P on the Si site at the (101) twin boundary in MnP-type NiSi, 0.99 solute atoms per nm² by r²SCAN (remark: not checked against measurements; a lower structure may exist) → segregation energy from the same sort of site in bulk NiSi (negative if bound) (most stable site) -0.20 eV